Simulation summary

An O atom (bonded to 2 Ga and 2 Zn; to 2 Ga and 1 Zn without the defect; 2.66 Å from the defect) at an O vacancy holding two H (charge 0; as two H on metals; the missing O was bonded to 2 Ga and 1 Zn; nearest metals Ga at 1.8 Å, Ga at 2.1 Å, Zn at 2.1 Å, Ga at 3.5 Å and Zn at 3.7 Å) in amorphous gallium-zinc oxide (1:1 Ga:Zn) was studied in r2SCAN (remark: not checked against measurements; a learned potential made the glass; with the core hole its sign may differ), where its O 1s binding energy shift in the initial-state approximation, relative to the O mean in the pristine film equals 0.20 eV and its O 1s binding energy shift in the initial-state approximation, relative to the same atom without the defect equals -0.04 eV.

An O atom (bonded to 1 In and 2 Ga; 2.91 Å from the defect) at interstitial H (charge +1; as a hydroxyl; nearest metals Ga at 2.3 Å, Ga at 2.5 Å, Ga at 2.6 Å, In at 2.8 Å and In at 2.9 Å) in amorphous In-Ga oxide (In:Ga = 1:2) was studied in r2SCAN (remark: not checked against measurements; a learned potential made the glass; without the cell's charged background, about 0.2 eV higher per unit of positive charge; with the core hole its sign may differ), where its O 1s binding energy shift in the initial-state approximation, relative to the O mean in the pristine film equals 0.23 eV and its O 1s binding energy shift in the initial-state approximation, relative to the same atom without the defect equals 0.11 eV.

An O atom (bonded to 4 Zn; 3.16 Å from the defect) at an O vacancy holding one H (charge +1; as H on metal; the missing O was bonded to 4 Zn; nearest metals Zn at 1.9 Å, Zn at 2.0 Å, Zn at 2.1 Å, Zn at 2.1 Å and Zn at 3.5 Å) in amorphous In-Zn oxide (In:Zn = 1:5) was studied in r2SCAN (remark: not checked against measurements; a learned potential made the glass; without the cell's charged background, about 0.2 eV higher per unit of positive charge; with the core hole its sign may differ), where its O 1s binding energy shift in the initial-state approximation, relative to the O mean in the pristine film equals -0.40 eV and its O 1s binding energy shift in the initial-state approximation, relative to the same atom without the defect equals 0.02 eV.

An O atom (bonded to 1 In and 3 Zn; 3.84 Å from the defect) (the higher in shift of 2 such) at an O vacancy (charge +2; the missing O was bonded to 4 Zn; nearest metals Zn at 2.2 Å, Zn at 2.4 Å, Zn at 2.5 Å, Zn at 2.8 Å and Zn at 3.5 Å) in amorphous In-Zn oxide (In:Zn = 1:3) was studied in r2SCAN (remark: not checked against measurements; a learned potential made the glass; without the cell's charged background, about 0.2 eV higher per unit of positive charge; with the core hole its sign may differ), where its O 1s binding energy shift in the initial-state approximation, relative to the O mean in the pristine film equals 0.38 eV and its O 1s binding energy shift in the initial-state approximation, relative to the same atom without the defect equals 0.17 eV.